Simulation summary

Crystal	Case	Method	Remark	+6/+4 CTL referenced to the VBM of amorphous InGaZn4O7 [eV]
C on O's site near the interface of amorphous Al2O3 on amorphous InGaZn4O7	0.3 Å into the amorphous Al2O3 from interface 1	HSE06	one site in one model; includes a wider rearrangement of the stack; its depth differs with its charge; this method missed its lab check	1.90